PBEsol on HSE06 geometries predicts that the H_i-Ga_Al associate in w-aluminium nitride (charge 0, spin 1/2, about Cs symmetry, nucleus: N with 3 Al at 1.88 to 1.92 Å, 1 Ga at 1.95 Å and 1 H at 2.12 Å, 2.12 Å from the atom with the most spin, mean of 2 alike) (remark: this charge is never the stable one) has an isotropic part of the nitrogen-14 hyperfine tensor of 9.72 MHz, a ¹⁴N anisotropic hyperfine constant b (A∥ = a + 2b) of 3.32 MHz, a ¹⁴N quadrupole coupling constant e²qQ/h of 0.94 MHz and a spin density integrated over the atom's Voronoi cell of 0.061 electrons. HSE gives a V_B center in h-boron nitride (at the measured lattice, charge 0, spin 1/2, about C2v symmetry, nucleus: N with 2 B at 1.40 to 1.41 Å, with the most spin, mean of 2 alike) (remark: may be spin-contaminated) an isotropic part of the nitrogen-14 hyperfine tensor of 70.9 MHz, a ¹⁴N anisotropic hyperfine constant b (A∥ = a + 2b) of 39.1 MHz, a ¹⁴N quadrupole coupling constant e²qQ/h of 4.82 MHz, a nuclear quadrupole coupling asymmetry η of 0.27, a spin density integrated over the atom's Voronoi cell of 0.809 electrons and a s contribution to the site's PAW-sphere spin magnetisation of 0.036 electrons. r²SCAN on HSE06 geometries gives the In_Ga-Fe_Ga associate in α-gallium mononitride (charge +1, spin 2, about Cs symmetry, nucleus: N with 1 Fe at 1.94 Å and 3 Ga at 1.98 to 1.99 Å, 1.94 Å from the atom with the most spin) (remark: in a test radical the isotropic part was over 25% off the all-electron value) an isotropic part of the nitrogen-14 hyperfine tensor of 6.25 MHz and a ¹⁴N anisotropic hyperfine constant b (A∥ = a + 2b) of -1.11 MHz.